Simulation summary

r2SCAN+rVV10 gives SrSe$_2$ [I4/mcm, No. 140] an electron mass (in the ab plane) of 0.33 m_e and an electron mass (along c) of 1.7 m_e.
r2SCAN+rVV10 predicts that KPb$_2$SbCl$_8$ [P2/m, No. 10] has an electron mass (along [101]) of 0.25 m_e, an electron mass (along [10−1]) of 5.6 m_e and an electron mass (along b) of 5.7 m_e.
r2SCAN gives MgP$_3$O$_9$ [Cc, No. 9] an electron mass (at 4° from the normal to the bc plane) of 9.7 m_e, an electron mass (along b) of 21 m_e and an electron mass (at 4° from c) of 27 m_e.
r2SCAN+rVV10 gives platinum(II) sulfate [Ibam, No. 72] an electron mass (along c) of 0.41 m_e, an electron mass (along a) of 0.47 m_e and an electron mass (along b) of 35 m_e.
r2SCAN predicts that Hf2ON2 [P1] has an electron mass (at 19° from b) of 0.63 m_e, an electron mass (at 13° from [111]) of 0.70 m_e and an electron mass (at 17° from a) of 0.72 m_e.
r2SCAN predicts that LiCaMgSiN$_3$ [C2/m, No. 12] has an electron mass (along b) of 0.48 m_e, an electron mass (at 38° from the normal to the ab plane) of 1.5 m_e and an electron mass (at 38° from a) of 6.0 m_e.
r2SCAN+rVV10 predicts that C$_3$H$_4$KN$_3$O$_4$ [C2/m, No. 12] has an electron mass (at 25° from [101]) of 2.1 m_e, an electron mass (along [10−1]) of 13 m_e and an electron mass (along b) of 16 m_e.
r2SCAN gives TbAl3(BO3)4 [R32] an electron mass (in the ab plane) of 6.9 m_e and an electron mass (along c) of 1.4 m_e.
r2SCAN predicts that Mg3HfZr2N6 [C2/m] has an electron mass (along b) of 0.36 m_e, an electron mass (at 12° from the normal to the ab plane) of 0.38 m_e and an electron mass (at 12° from a) of 0.43 m_e.
r2SCAN+U+rVV10 gives NiSb$_2$F$_8$·6H$_2$O [P2$_1$/c, No. 14] an electron mass (at 19° from the normal to the bc plane) of 11 m_e and an electron mass (at 19° from c) of 30 m_e.
r2SCAN gives Na$_6$OBr$_4$ [R$\bar{3}$c, No. 167] an electron mass (in the ab plane) of 0.36 m_e and an electron mass (along c) of 0.35 m_e.
r2SCAN+rVV10 gives C$_{12}$H$_{12}$Br$_2$CuN$_2$ [C2/c, No. 15] an electron mass (along b) of 7.6 m_e and an electron mass (at 31° from the normal to the ab plane) of 34 m_e.
r2SCAN+rVV10 gives C$_9$H$_5$N [P$\bar{1}$, No. 2] an electron mass (at 10° from [10−1]) of 1.5 m_e, an electron mass (at 31° from the normal to the bc plane) of 3.3 m_e and an electron mass (at 11° from b) of 6.7 m_e.
r2SCAN+rVV10 predicts that PaSnSe3 [P21/m] has an electron mass (along b) of 0.30 m_e, an electron mass (normal to the bc plane) of 0.73 m_e and an electron mass (along c) of 4.3 m_e.
r2SCAN predicts that BaWN$_3$ [P2$_1$/c, No. 14] has an electron mass (normal to the bc plane) of 0.48 m_e, an electron mass (along b) of 1.6 m_e and an electron mass (along c) of 3.0 m_e.
r2SCAN+U gives CaMn(BO$_3$)$_2$ [R$\bar{3}$, No. 148] an electron mass (in the ab plane) of 6.4 m_e.